First-principles data

Compound & Space group & Functional & Long-wavelength birefringence in the independent-particle approximation & n(0) (IPA) & experiment \\
\hline
Y₄Si₃H₄Br₄F₁₀ & P1̄, no. 2 & r²SCAN with independent particles and HSE06's gap, at long wavelengths & 0.090 & 1.74 & - \\
HgSO₄ & Cmcm, no. 63 & r²SCAN with independent particles and G0W0's gap, at long wavelengths & 0.045 & 1.71 & HgSO4 (Pmn21): refractive index 1.81 (at 589 nm, middle principal value) \\
α-PbO2-type SnO₂ & - & r²SCAN with independent particles and G0W0's gap, at long wavelengths & 0.035 & 1.93 & SnO2 (cassiterite, P42/mnm): size of the birefringence 0.096 (at 589 nm, mean value, natural mineral); SnO2 (rutile, P42/mnm): refractive index 2 (approximate) \\
YInSiO4 & Pnma & r²SCAN with independent particles and HSE06's gap, at long wavelengths & 0.258 & 2.16 & - \\